DFT results

Task: estimate the DFT-LDA result for a freestanding sheet of MnZnPCl (R3m) (2 layers) (remark: not the ground state).
Answer: largest spin moment on one atom 4.147 μB

Q: What does DFT (PBE) give for chromium(II) fluoride (P2_1/c)?
A: The largest spin moment on one atom is 3.260 μB.
Experimentally, it has an ordered moment of 3.96 μB (distorted rutile, for Cr).

Task: estimate the DFT (PBEsol) result for MnSbS2Br (C2/m).
Answer: largest spin moment on one atom 4.313 μB

Task: estimate the PBEsol+U result for MgNiO2 (R-3m).
Answer: largest spin moment on one atom 1.685 μB